In$_3$Se$_4$, neutral missing Se atom (6-fold site) in a sheet, 28-atom simulation cell
functional: r²SCAN+SOC
DOS near E$_F$ (about ±0.4 eV): 0.141 states/eV per atom

Zn$_5$CdS$_6$ in No. 8, neutral Zn antisite on the Cd site, 48-atom simulation cell, with respect to the elemental phases
functional: hybrid DFT (HSE06)
defect formation energy: -0.47 eV